r²SCAN+rVV10 gives monoclinic ZrS₂O₈ (C2/m) (cell parameters taken from PtS₂O₈) a nearest-neighbor distance averaged over all atoms of 1.520 Å and an avg. NN distance at the Zr site (6 neighbors) of 2.102 Å.
r²SCAN+D3(BJ) predicts that rhombohedral BiSb₃Se₃ (R3̄m) (cell parameters taken from BiSb₃Te₃) has a nearest-neighbor distance averaged over all atoms of 2.916 Å and an average distance from the Se site to the atoms in its nearest-neighbour shell of 2.984 Å.
r2SCAN meta-GGA gives orthorhombic Sr₂Fe₃O₅ (Cmmm) (cell parameters taken from Sr₂Cu₃O₅) a nearest-neighbor distance averaged over all atoms of 2.069 Å and an avg. NN distance at the Fe site (4 neighbors) of 1.952 Å.
HSE06 hybrid DFT predicts that orthorhombic Rb₂Cu₂STe (Amm2) ([010] axis strained by +3%, remaining dimensions unchanged) has a nearest-neighbor distance averaged over all atoms of 2.655 Å, a shortest Te–neighbor distance in the first coordination shell of 2.456 Å and a distance from tellurium to the furthest atom in its first coordination sphere of 2.456 Å.
DFT (PBEsol) predicts that cubic AuIF₆ (Fm3̄m) (remark: doubtful) has a nearest-neighbor distance averaged over all atoms of 2.062 Å.
r2SCAN meta-GGA gives ScHfAu4 (C2/m) (+1.5% shear strain between [001] and [010]) a nearest-neighbor distance averaged over all atoms of 2.867 Å, a shortest Hf–neighbor distance in the first coordination shell of 2.860 Å and a distance from hafnium to the furthest atom in its first coordination sphere of 2.923 Å.
r2SCAN meta-GGA gives tetragonal AgCu₃Ga₃ (I4mm) (cell parameters taken from AgCu₃Al₃) a nearest-neighbor distance averaged over all atoms of 2.574 Å and an average distance from the Ga site to the atoms in its nearest-neighbour shell of 2.768 Å.
HSE06 hybrid DFT gives aluminum nitride (+3.38% shear, axes [112̄0] and [11̄00]) a nearest-neighbor distance averaged over all atoms of 1.880 Å, a shortest N–neighbor distance in the first coordination shell of 1.880 Å and a distance from nitrogen to the furthest atom in its first coordination sphere of 1.898 Å.
r2SCAN meta-GGA predicts that VPSe (Immm) (+2.25% biaxial strain in the (001) plane, other dimensions held) has a nearest-neighbor distance averaged over all atoms of 2.511 Å, a shortest V–neighbor distance in the first coordination shell of 2.536 Å and a distance from vanadium to the furthest atom in its first coordination sphere of 2.823 Å.
HSE06 hybrid DFT predicts that tetragonal Pb₄CdS₄Te (I4/m) ([100] axis strained by +1%, remaining dimensions unchanged) has a nearest-neighbor distance averaged over all atoms of 2.797 Å, a shortest Pb–neighbor distance in the first coordination shell of 2.767 Å and a distance from lead to the furthest atom in its first coordination sphere of 3.410 Å.
r2SCAN meta-GGA predicts that monoclinic Pd₂AlSn (P2₁/c) ([001] axis strained by -2.4%, remaining dimensions unchanged) has a nearest-neighbor distance averaged over all atoms of 2.540 Å, a shortest Al–neighbor distance in the first coordination shell of 2.494 Å and a distance from aluminum to the furthest atom in its first coordination sphere of 3.018 Å.
DFT (PBEsol) predicts that tetragonal CoAg (P4/nmm) (cell parameters taken from CoPt) has a nearest-neighbor distance averaged over all atoms of 2.488 Å and an avg. NN distance at the Ag site (12 neighbors) of 2.726 Å.
r2SCAN meta-GGA predicts that cubic Sc₂Pt₆B (Fm3̄m) (cell parameters taken from Sc₂Ni₆B) has a nearest-neighbor distance averaged over all atoms of 2.100 Å and an average distance from the Pt site to the atoms in its nearest-neighbour shell of 1.941 Å.
r2SCAN meta-GGA gives Sn3Se2Te (P2/m) (on the lattice of Ge3Se2Te) a nearest-neighbor distance averaged over all atoms of 2.838 Å and an avg. NN distance at the Sn site (6 neighbors) of 2.871 Å.
r2SCAN meta-GGA predicts that triclinic CuAgCdSiSe₂Te₂ (P1) (cell parameters taken from CuAgCdGeSe₂Te₂) has a nearest-neighbor distance averaged over all atoms of 2.492 Å and an avg. NN distance at the Si site (4 neighbors) of 2.440 Å.
HSE06 hybrid DFT gives monoclinic lanthanum niobate (+1.5% shear, axes [100] and [010]) a nearest-neighbor distance averaged over all atoms of 1.961 Å, a shortest Nb–neighbor distance in the first coordination shell of 1.839 Å and a distance from niobium to the furthest atom in its first coordination sphere of 1.894 Å.